Formula & Symmetry & System & Functional & Remark & Result \\
\hline
Mg3ZnO4 & Cmmm & neutral Mg vacancy (site 1 of 2), 32-atom cell & B3LYP & - & theoretical gap between filled and empty levels 0.000 eV; net spin moment of the cell 2 μB; largest spin moment on one atom 0.255 μB \\
As2Se3 & #12 & isolated sheet, 2-layer slab & LDA & - & mean electron effective mass 0.12 m_e \\
W2MoSi6 & - & (001) slab, ~10 Å thick ({100} of the parent tetragonal lattice) & PBEsol & - & density of states within about 0.2 eV of the Fermi level 0.496 states/eV per atom \\
ordered In0.5Ga0.5N & #26 & (0 1 0) surface plane, 5.8-Å-thick slab & PW91 & - & ionization energy 5.11 eV \\
ordered MgTe0.25Se0.75 & #160 & (11-20) surface plane, 10.8-Å-thick slab & PBE & - & surface energy 0.37 J/m2 \\
ordered InBr0.5I0.5 & #38 & Se_{Br}, 1 of 6 replaced & PBE & doubtful & substitution energy 1.38 eV \\
Fe2CoPt & #71 & (0 1 0) surface plane, 6.4-Å-thick slab & PBE & - & net magnetic moment 2.00 μB/atom \\
ordered Mg0.5Zn0.5GeO3 & #146 & Mg_{Zn}^×, 40-atom host supercell & PBEsol & - & mean outward shift of the defect site's first shell of neighbours -0.015 Å; largest shift of a host atom 0.023 Å \\